Q: What does r²SCAN+rVV10 give for a film of CuPd(110) on Pb-terminated PbTiO₃(100) (remark: this method failed a lab check: a work of adhesion's change between two substrates)?
A: The work of separation is 1.21 J/m², the work of adhesion (at most twice the metal's surface energy) is 1.21 J/m² and the contact angle is 112 degrees.

Task: estimate the r²SCAN+rVV10 result for Ir(100)/orthorhombic SrZrO₃(101), lattice match 2 (remark: this method failed a lab check: work of separation).
Answer: work of separation 1.90 J/m²

Task: estimate the r²SCAN+rVV10 with HSE06 band edges result for BaZnF₄(010) deposited on K₂PdCl₄(201).
Answer: valence offset (film less substrate) -2.29 eV and conduction offset (film less substrate) 1.83 eV

Q: What does r²SCAN+rVV10 give for the Pb(100)/single-layer PtS₂ junction?
A: The unrelaxed work of separation is 0.474 J/m², the spacing is 2.88 Å, the work function of the contact is 3.95 eV and the change of vacuum level on adding the sheet is 1.04 eV.

Task: estimate the HSE06 with spin–orbit coupling result for an InₓGa₁₋ₓAs (x = 0.625)/GaAs₁₋ₓSbₓ (x = 0.9375) heterostructure on a (001) InP substrate.
Answer: electron barrier from the first layer into the second 0.907 eV, hole barrier from the first layer into the second -0.754 eV, calculated first layer's gap 0.536 eV and calculated second layer's gap 0.688 eV

Q: What does r²SCAN+rVV10 give for Ti₂GaN(0001)/Ru(0001)?
A: The work of separation is 5.76 J/m², the shortest distance across is 2.45 Å and the contact potential is -0.217 eV.

Task: estimate the r²SCAN+rVV10 result for BaSi₂O₅(100)/cubic ZnS(111)A.
Answer: work of separation 0.480 J/m², shortest distance across 2.04 Å and interface dipole -1.71 eV

Task: estimate the r²SCAN+rVV10 result for NbSe₂(0001)/NiSi(111).
Answer: shortest distance across 2.21 Å

Task: estimate the HSE06 with spin–orbit coupling result for a Si/Si₁₋ₓSnₓ (x = 0.0625) heterostructure on a (001) Si substrate.
Answer: electron barrier from the first layer into the second -0.0196 eV, hole barrier from the first layer into the second -0.257 eV, calculated first layer's gap 1.12 eV and calculated second layer's gap 0.846 eV

Q: What does r²SCAN+rVV10 give for hexagonal La₅Si₃Br (P6₃/mcm)?
A: The shear modulus is 33 GPa and the Young's modulus is 83 GPa.

Q: What does r²SCAN+rVV10 with HSE06 band edges give for I-42d CuGaSe2(110) on F-43m YNiSb(110)?
A: The valence offset (film less substrate) is -0.588 eV and the conduction offset (film less substrate) is 0.375 eV.

Q: What does r²SCAN+rVV10 with HSE06 band edges give for the FeCo(110)/Li₂S(110) interface (remark: this method failed a lab check: a barrier's change between two metals on one substrate)?
A: The electron barrier is 1.14 eV and the hole barrier is 3.18 eV.